DFT results

amorphous SiO2 with 4.1 OH per nm², band of the O-H stretch of hydrogen-bonded OH bonded to Si (one mode per cell) at the reacting site before the step O-H* + (O)2MoCl3* → (O)3MoCl2* + HCl (earlier: MoCl5 binds at O-H and loses Cl as HCl, then the grafted group loses Cl as HCl to another O-H), 1.5 nm² cell by GGA-PBEsol (remark: not checked against measurements; one small patch, and a learned potential made the glass) → out-of-plane IR intensity per cell 45 km/mol
hydroxylated monoclinic HfO₂(1̄11) with terminal and bridging OH densities of 2.3 and 2.3 nm⁻² respectively, band of the antisymmetric Hf-O stretch of O bonded to three Hf and Mo (mixed with the Mo-O stretch of OH bonded to Hf and Mo; the 3rd highest in wavenumber of 3 such; one mode per cell) at the reacting site after the step O-MoF5* + H2O → O-MoF4(OH)* + HF (earlier: MoF6 binds at O-H and loses F as HF), 1.3 nm² cell by GGA-PBEsol (remark: such values missed their lab check in r2SCAN+rVV10; other bonds also changed, which the equation doesn't show; the product may have lower forms; less sure, as it couples to atoms that were held) → harmonic frequency 459 1/cm